| crystal | symmetry | system | theory | remark | E_vac − E_F [eV] |
|---|---|---|---|---|---|
| Ni3AuInBi | P3m1 | (11-20) surface, 8.8 Å film | MS-PBEl | - | 4.33 |
| tantalum palladium nickel telluride TaPdNiTe₃ | - | free-standing 2D crystal | vdW-DF-cx | - | 4.68 |
| YGeS | I4/mmm | (100) surface, 7.5 Å film | HSE06 | doubtful | 4.72 |
| (101)-oriented tetragonal intermetallic LaAu₂Ag₂ surface | No. 139 | 11.5 Å film | LDA | - | 4.54 |
| (010)-oriented monoclinic PtSbAs surface | No. 14 | 9.4 Å film | BEEF-vdW | - | 4.99 |
| (100)-oriented tetragonal zirconium aluminum silicide ZrAl₂Si surface | No. 139 | 9.6 Å film | MS-PBEl | - | 4.36 |
| (110)-oriented tetragonal intermetallic Y₂PtAl surface | No. 123 | 5.0 Å film | HSE06 | - | 3.46 |
| Hf2TaS4Se2 | C2/m | sheet, 4 layers | rVV10 | - | 5.29 |